[r2SCAN+rVV10] TiNb₄Mo₅ [P4/mmm, #123] (remark: doubtful): electronic density of states near the Fermi level (within about 0.2 eV) = 0.829 states/eV per atom
[DFT-r2SCAN] Hf₂Ti₇C₆ [P1, #1]: electronic density of states near the Fermi level (within about 0.4 eV) = 0.528 states/eV per atom
[SevenNet-0 (machine-learned potential)] Ga₄NbO₈ [C2/m, #12]: compression modulus = 131 GPa
[GAM] AgInOS [P2₁/c, #14]: volume per atom = 21.5 A^3/atom